Calculated properties

formula & symmetry & functional & result \\
\hline
RuLaGe & P4/nmm & r²SCAN & mass per unit volume 7.80 g/cm3; decomposition energy ΔE$_{d}$ (compound minus competing phases) -23 meV/atom; cohesive energy 5.45 eV/atom; electronic density of states at the Fermi level N(E$_{F}$) 0.81 per eV per atom \\
ReVAc$_{2}$O$_{6}$ & Fm-3m & r²SCAN & magnetic moment per atom 0.00 Bohr magnetons per atom \\
Bi3InSe6 & R3m & r2SCAN+rVV10 & formation energy from the elements -0.49 eV/atom \\
AgSmSb$_{2}$ & P4/nmm & PBEsol & volume per atom 24.0 Å^3/atom \\
RbLa2AgSe4 & R-3m & r²SCAN & magnetic moment per atom 0.00 Bohr magnetons per atom \\
Cr$_{2}$MnO$_{8}$ & P-1 & r2SCAN+U & calculated energy gap 1.74 eV \\
Zn$_{2}$Ru$_{4}$CaGe$_{2}$ & I4/mmm & r²SCAN & mass per unit volume 8.32 g/cm3; decomposition energy ΔE$_{d}$ (compound minus competing phases) 189 meV/atom; cohesive energy 4.39 eV/atom; electronic density of states at the Fermi level N(E$_{F}$) 0.87 per eV per atom \\
Ni$_{4}$CaSi$_{2}$ & P4$_{2}$/mnm & r²SCAN & mass per unit volume 5.95 g/cm3; decomposition energy ΔE$_{d}$ (compound minus competing phases) 26 meV/atom; cohesive energy 4.80 eV/atom; electronic density of states at the Fermi level N(E$_{F}$) 0.51 per eV per atom \\
Mg$_{2}$SrSi$_{2}$O$_{7}$ & Cmcm & HSE06 & formation energy from the elements -3.00 eV/atom \\
HfMoO4(SeO3) & P3 & r²SCAN & mass per unit volume 4.25 g/cm3; decomposition energy ΔE$_{d}$ (compound minus competing phases) 24 meV/atom; cohesive energy 5.63 eV/atom \\
AgLi & Pmmn & r²SCAN & magnetic moment per atom 0.00 Bohr magnetons per atom \\
A15 Cr$_{3}$Si & - & r²SCAN & largest local moment 1.01 μB; saturation magnetization 0.00 T; magnitude of the spin polarisation P at the Fermi energy 0.0 %; E(lowest non-FM order) − E(FM) -8 meV per magnetic atom \\
CrScLiF$_{6}$ & P2/c & r2SCAN+rVV10 & largest local moment 3.02 μB; saturation magnetization 0.00 T; E(lowest non-FM order) − E(FM) -85.3 meV per magnetic atom \\
InBa$_{2}$ & Pnma & r²SCAN & formation energy from the elements -0.43 eV/atom \\
NbCdCsS$_{4}$ & I-4 & r²SCAN & magnetic moment per atom 0.00 Bohr magnetons per atom \\
TaOs & Pm-3m & PBE & formation energy from the elements -0.20 eV/atom \\